Computed values

According to r2SCAN+rVV10, NaEuHgSb in F-43m has a band centre from the valence band top (filled shells, Sb 5s) of -9.21 eV, an electrons per atom (filled shells, Sb 5p) of 4.0 and a band centre from the valence band top (filled shells, Sb 5p) of -2.12 eV.
According to r2SCAN+rVV10, NaTlRuCl6 in C2, No. 5 has a band centre from the valence band top (filled shells, Cl 3p) of -2.75 eV.
At the r2SCAN+rVV10 level, Zn3Ga2Te6 in C2, No. 5 shows a band centre from the valence band top (filled shells, Te 5s) of -11.16 eV, an electrons per atom (filled shells, Te 5p) of 4.6 and a band centre from the valence band top (filled shells, Te 5p) of -2.56 eV.
According to r²SCAN, Ag3SbSe3 in P21/c, No. 14 has a band centre from the valence band top (filled shells, Se 4p) of -2.72 eV.